Crystal	Theory	Remark	Result	experiment
C2/c Bi2Ti4O11(100) on Fd-3m Si(100), fit 2	r2SCAN+rVV10	-	closest atomic contact across the interface 1.67 angstrom; interfacial dipole -1.05 eV	-
cubic iron (110) on zircon-type yttrium orthovanadate (100)	r2SCAN+rVV10 with HSE06 band edges	this method failed a lab check: a barrier's change between two metals on one substrate	n-type Schottky barrier 0.632 eV; p-type Schottky barrier 3.82 eV	-
tetragonal CoPt (001)/titanium dioxide (112) [I4_1/amd]	r2SCAN+rVV10	this method failed a lab check: work of separation	interface separation energy 1.59 J m⁻²	-
fcc platinum (111) on cubic sodium selenide (111)	r2SCAN+rVV10 with HSE06 band edges	this method failed a lab check: a barrier's change between two metals on one substrate	n-type Schottky barrier 0.583 eV; p-type Schottky barrier 2.36 eV	-
Fm-3m TiC(100) on I41/amd ZrSiO4(110)	r2SCAN+rVV10 with HSE06 band edges	this method failed a lab check: a barrier's change between two metals on one substrate	n-type Schottky barrier 2.08 eV; p-type Schottky barrier 4.41 eV	-
rhombohedral RbLaS2 (10-14)/tetragonal Cu2CdSiTe4 (001) heterostructure	r2SCAN+rVV10 with HSE06 band edges	-	valence band offset (film relative to the substrate) -1.48 eV; conduction band offset (film relative to the substrate) 0.806 eV	-
Al0.4375In0.5625As/Al0.375Ga0.625As0.25Sb0.75 heterojunction (substrate: InP0.75Sb0.25(001))	HSE06 with spin–orbit coupling	-	valence band offset (first layer relative to the second layer) -0.516 eV; calculated E_g(first layer) 1.02 eV	-
fcc silver (110) on cubic lithium selenide (110), fit 4	r2SCAN+rVV10 with HSE06 band edges	this method failed a lab check: a barrier's change between two metals on one substrate	n-type Schottky barrier 1.39 eV; p-type Schottky barrier 2.28 eV	-
bcc niobium (100)/rock-salt lead polonide (100)	r2SCAN+rVV10	-	closest atomic contact across the interface 2.97 angstrom; interfacial dipole -0.420 eV	-
fcc platinum (100) on orthorhombic calcium zirconate (010)	r2SCAN+rVV10 with HSE06 band edges	this method failed a lab check: a barrier's change between two metals on one substrate	n-type Schottky barrier 3.10 eV; p-type Schottky barrier 2.53 eV	-
tetragonal Nb3Si2 (100)/rhombohedral LaCuO2 (11-20)	r2SCAN+rVV10	-	closest atomic contact across the interface 2.01 angstrom; interfacial dipole 1.69 eV	-
rock-salt thorium monoselenide (100)/cubic zirconium nitride (100)	r2SCAN+rVV10	-	interface separation energy 0.980 J m⁻²; closest atomic contact across the interface 2.83 angstrom; contact potential difference 0.677 eV	-
bcc lithium (110)/tetragonal zirconium dihydride (101)	r2SCAN+rVV10	-	interface separation energy 1.41 J m⁻²; closest atomic contact across the interface 1.86 angstrom; contact potential difference -0.531 eV	-
rock-salt potassium fluoride (100)/cubic strontium titanate (100) heterostructure, fit 3	r2SCAN+rVV10 with HSE06 band edges	-	valence band offset (film relative to the substrate) -3.01 eV; conduction band offset (film relative to the substrate) 2.06 eV	-
cubic rubidium bromide (100)/cubic aluminum phosphide (100)	r2SCAN+rVV10	-	interface separation energy 0.451 J m⁻²; closest atomic contact across the interface 2.42 angstrom; interfacial dipole -1.12 eV	-
body-centered tetragonal indium (101)/tetragonal tin (100), fit 3	r2SCAN+rVV10	-	interface separation energy 1.06 J m⁻²; closest atomic contact across the interface 3.01 angstrom; contact potential difference -0.0524 eV	-
body-centered tetragonal indium (101)/hexagonal Ta3AlC2 (0001)	r2SCAN+rVV10	-	interface separation energy 3.35 J m⁻²; closest atomic contact across the interface 2.94 angstrom; contact potential difference -1.12 eV	-
rock-salt magnesium oxide (100)/cubic indium phosphide (100) heterostructure	r2SCAN+rVV10 with HSE06 band edges	-	valence band offset (film relative to the substrate) -2.34 eV; conduction band offset (film relative to the substrate) 2.97 eV	-
cubic CoGa (110)/CrB-type nickel monoboride (111)	r2SCAN+rVV10	-	interface separation energy 3.53 J m⁻²; closest atomic contact across the interface 1.99 angstrom; contact potential difference -0.378 eV	-
trigonal nickel ditelluride (0001)/fcc copper (111), fit 2	r2SCAN+rVV10	-	interface separation energy 1.63 J m⁻²; closest atomic contact across the interface 2.52 angstrom; contact potential difference -0.222 eV	-
TaMn2Te3 in bilayer form	r2SCAN+rVV10	this method failed a lab check: work of separation	separation work 0.335 J m⁻²	-
2D heterostructure PtSSe/WSi2N4	r2SCAN+rVV10	-	E_b 17.5 meV/Å^2; separation between the two sheets 3.41 angstrom; interfacial dipole 0.159 eV	-
hexagonal BaAgSb (0001)/monoclinic tantalum pentoxide (100) heterostructure	r2SCAN+rVV10 with HSE06 band edges	-	valence band offset (film relative to the substrate) 4.93 eV; conduction band offset (film relative to the substrate) 0.603 eV	-
bcc niobium (110)/monoclinic aluminum niobate (001)	r2SCAN+rVV10	this method failed a lab check: work of separation	interface separation energy 1.77 J m⁻²	-
Fm-3m TaC(100) on P63/mmc WS2(0001)	r2SCAN+rVV10 with HSE06 band edges	this method failed a lab check: a barrier's change between two metals on one substrate	n-type Schottky barrier 0.318 eV; p-type Schottky barrier 1.19 eV	-
P-43m Cu3NbS4(110) on I-42d CuGaSe2(110)	r2SCAN+rVV10 with HSE06 band edges	-	valence band offset (film relative to the substrate) -0.328 eV; conduction band offset (film relative to the substrate) 0.887 eV	-
trigonal silicon ditelluride (0001)/rhombohedral calcium carbonate (0001)	r2SCAN+rVV10	this method failed a lab check: work of separation	interface separation energy 0.212 J m⁻²	-
amorphous SiO2/HfO2 stack with an oxide layer whose cations are 50% niobium and 50% protactinium	r2SCAN meta-GGA	a learned potential made the glass	gate threshold voltage shift -0.336 V; increase in total thickness (Δd) 3.30 angstrom; E_form per cation w.r.t. crystalline oxide 0.132 eV	-
cubic tantalum carbide (100)/tetragonal magnesium hydride (100)	r2SCAN+rVV10	this method failed a lab check: work of separation	interface separation energy 1.56 J m⁻²	-
2D heterostructure WTeS/molybdenum ditelluride	HSE06 with r2SCAN's spin-orbit shift	-	calculated E_g(bottom layer) 1.37 eV; calculated E_g(top layer) 1.65 eV	-
Cmcm InI(010) on P63/mmc WSe2(0001)	r2SCAN+rVV10	-	interface separation energy 0.314 J m⁻²; closest atomic contact across the interface 3.45 angstrom; interfacial dipole -0.117 eV	-
hexagonal cadmium sulfide (10-10)/hexagonal molybdenum ditelluride (0001) heterostructure	r2SCAN+rVV10 with HSE06 band edges	-	valence band offset (film relative to the substrate) -1.16 eV; conduction band offset (film relative to the substrate) -0.179 eV	the interface of MoTe2 with CdS: valence band offset 0.9 eV (MoTe2's edge is the higher, CdS(0001) film on MoTe2(0001), photoemission)